## one CO molecule on free-standing monolayer H-phase MoS2 with a hole of one hexagonal ring (three Mo and three S columns)
r²SCAN+rVV10 results
remark: r2SCAN+rVV10 missed its lab check on the few such cases measured; the empty sheet may be in a higher spin state; one such state, which may not be the lowest
energy with respect to the free gas in the chemisorbed configuration: -1.87 eV